First-principles data

| Compound | Space group | Method | Remark | Result |
|---|---|---|---|---|
| NiRh6Pt | P4/mmm | r2SCAN | - | mean Bader basin volume (Ni) 10.4 Å³; mean Bader basin volume (Rh) 13.9 Å³; mean Bader basin volume (Pt) 15.7 Å³ |
| GdPtSn | P-62m | r2SCAN | - | mean Bader basin volume (Gd) 17.3 Å³; mean Bader basin volume (Pt) 26.4 Å³; mean Bader basin volume (Sn) 22.4 Å³ |
| InSnF3 | Cmcm | HSE06 | - | calculated band gap 2.30 eV |
| Tl3Br7F | Cm | r2SCAN+rVV10 | - | volume 30.7 Å³/atom |
| Au7ZnAl2 | I4/mmm | r2SCAN | metallic, and in good metals electrons carry most of the heat | bulk over shear modulus 5.88; longitudinal sound speed 3.33 km/s; transverse sound speed 1.24 km/s; mean sound speed 1.41 km/s; Debye temperature 161 K; minimum lattice thermal conductivity 0.48 W/(m K) |
| HfNi2Cu | Pmmn | r2SCAN | - | volume 13.0 Å³/atom |
| C9H6Br2Cl2N4O2 | P-1 | r2SCAN+rVV10 | - | electrons per atom (filled shells, C 2p) 2.2; band centre from the valence band top (filled shells, C 2p) -6.33 eV; electrons per atom (filled shells, H 1s) 0.5; band centre from the valence band top (filled shells, H 1s) -7.96 eV; electrons per atom (filled shells, O 2p) 4.5; band centre from the valence band top (filled shells, O 2p) -4.81 eV |
| Mg2MnTaN4 | P2/m | r2SCAN | - | volume 10.1 Å³/atom |
| BaMgPdAu | R3m | r2SCAN | - | mean Bader basin volume (Ba) 29.3 Å³; mean Bader basin volume (Mg) 8.3 Å³; mean Bader basin volume (Pd) 32.0 Å³; mean Bader basin volume (Au) 34.6 Å³ |
| Ba3EuIr2O9 | C2/c | r2SCAN | - | site moments (Eu) 5.99 μB; site moments (Ir) -0.21 μB |
| Fr2NaPuI6 | Fm-3m | r2SCAN+U | - | calculated band gap 1.79 eV |
| TiMo2Se2S4 | P3m1 | r2SCAN+rVV10 | - | absorption of a small sphere in water (400 to 700 nm) 5.7 μm²/μm³; absorption of a small sphere in water (700 to 1350 nm) 2.2 μm²/μm³ |
| Ca2NiSi | R3m | r2SCAN+rVV10 | - | field gradient Vzz (Ni) 3.66 ×10²¹ V/m²; field gradient's asymmetry (Ni) 0.00; quadrupole coupling size (Ni) 14.3 MHz; highest NQR line (Ni) 7.17 MHz; field gradient Vzz (Si) 3.22 ×10²¹ V/m²; field gradient's asymmetry (Si) 0.00 |
| BaPt5Sn2 | Immm | r2SCAN | - | plasma frequency 3.77 eV; rms Fermi velocity 4.39 ×10⁵ m/s; resistivity times mean free path 17.1 ×10⁻¹⁶ Ω m²; lowest plasma frequency 3.33 eV; highest plasma frequency 4.39 eV; resistivity times mean free path along best axis 12.9 ×10⁻¹⁶ Ω m² |
| Y2Rh4Ga3Ge | P-4m2 | r2SCAN | - | mean Bader charge (Y) 1.83 e; mean Bader charge (Rh) -1.08 e; mean Bader charge (Ga) 0.22 e; mean Bader charge (Ge) 0.02 e |
| Rh2VIn | P4/mmm | r2SCAN | - | bulk modulus 194 GPa |
| CaB2Se6 | Cmce | r2SCAN+rVV10 | - | mean Bader basin volume (Ca) 15.5 Å³; mean Bader basin volume (B) 6.3 Å³; mean Bader basin volume (Se) 30.5 Å³ |
| TiCo3Ga2 | P4/mmm | r2SCAN | - | interband ε2 (3 eV) 21; interband ε2 (5 eV) 11 |
| K2PbBeBr6 | R3 | r2SCAN+rVV10 | - | electron mass (in the ab plane) 0.96 m_e; electron mass (along c) 0.98 m_e |
| Ba2LaFe3O9 | P-3m1 | r2SCAN+U | - | elastic constant (C11) 304 GPa; elastic constant (C12) 100 GPa; elastic constant (C13) 87.7 GPa; elastic constant (C33) 310 GPa; elastic constant (C44) 80.0 GPa; elastic constant (C14) 17.0 GPa |
| BaZrCl6 | C2/c | r2SCAN+rVV10 | - | mean electron mass 4.20 m_e |
| Sc4CoGa | C2/c | r2SCAN | - | nearest neighbours (Sc–Co) 2.55 Å; nearest neighbours (Sc–Ga) 2.88 Å |
| CsNaSn2Br6 | R3 | r2SCAN+rVV10 | - | electrons per atom (filled shells, Cs 5p) 6.0; band centre from the valence band top (filled shells, Cs 5p) -8.41 eV; electrons per atom (filled shells, Sn 5s) 1.9; band centre from the valence band top (filled shells, Sn 5s) -5.68 eV; electrons per atom (filled shells, Sn 5p) 1.5; electrons per atom (filled shells, Br 4p) 5.5 |
| Na3LiSb2Se6 | C2/m | r2SCAN | - | nearest neighbours (Sb–Se) 2.77 Å; nearest neighbours (Li–Se) 2.79 Å; nearest neighbours (Na–Se) 2.95 Å |